Computed values

Task: estimate the LDA result for the (001) face of C11b niobium disilicide in I4/mmm, tetragonal (16.3 Å slab).
Answer: work function φ 4.37 eV
In the lab, NbSi2 (P6222) shows a work function of 4.18 eV (298 K).

Task: estimate the r2SCAN result for the (010) face of orthorhombic VGeSn in Fdd2, orthorhombic (4.5 Å slab) (remark: doubtful).
Answer: work function φ 4.48 eV